DFT results

Crystal & Space group & Theory & Real dielectric function ε1(633 nm) & Optical dielectric constant (imaginary part, 633 nm) \\
\hline
CaYbAsBr & R3m & r2SCAN+rVV10 & 6.4 & 1.4 \\
Ga2In2Au4Sr3 & P-3m1 & r²SCAN & -8.8 & 14 \\
Pd4Sr3As4 & Pmmm & r²SCAN & 1.6 & 10 \\
Ti4C2SbS & P-6m2 & r²SCAN & -3.2 & 19 \\
NiY2 & Pnma & r²SCAN & 1.4 & 19 \\
CuCoY2 & Amm2 & r²SCAN & -2.4 & 19 \\
WV3 & P4/mmm & r²SCAN & 0.93 & 23 \\
YLa2Te4 & I-42d & r2SCAN+rVV10 & 11 & 2.4 \\
Sc4PdAu3 & Pmmm & r²SCAN & -3.8 & 5.1 \\
Sr5Ge5Si2 & C2/m & r²SCAN & 5.3 & 14 \\
Rh3Y4 & R-3m & r²SCAN & -4.2 & 15 \\
SnGaY2Ge & Pmmn & r²SCAN & -0.29 & 18 \\
SnIn2Mg3 & Cmmm & r²SCAN & -15 & 14 \\
B2 ZnSc & Pm-3m & r²SCAN & 1.7 & 17 \\
La2Mg4PdPt & Amm2 & r²SCAN & -7.0 & 22 \\
InZn3Pd4Ba2 & P-4m2 & r²SCAN & -8.6 & 13 \\
La2RhIr3Si4 & P-4m2 & r²SCAN & -0.55 & 15 \\
PdBaSi & P21/c & r²SCAN & -1.0 & 11 \\
Pt2ZrScCa & I-4m2 & r²SCAN & 3.7 & 13 \\
RhNiTiGe & I-4m2 & r²SCAN & 11 & 25 \\
Rh2LaSi2 & P4/nmm & r²SCAN & -2.1 & 14 \\
Ti5N2 & C2/c & r²SCAN & 3.7 & 18 \\
Cu5SrAs3 & Cmcm & r²SCAN & 6.2 & 10 \\
Ga2Pd2Y & I4/mmm & r²SCAN & -11 & 9.1 \\